Computed values

r2SCAN meta-GGA gives cubic LiGaGe in F-43m a bulk modulus of 57 GPa.

PET-OMat-S (machine-learned potential) gives tetragonal TiTaRuCo in P4mm a bulk modulus of 201 GPa.

DFT-LDA predicts that trigonal ordered Mg0.25Zn0.75I2 in P-3m1 has a bulk modulus of 33 GPa.

PBE+D3(BJ) predicts that cubic ordered Mg0.25Cd0.75O in Pm-3m has a bulk modulus of 140 GPa.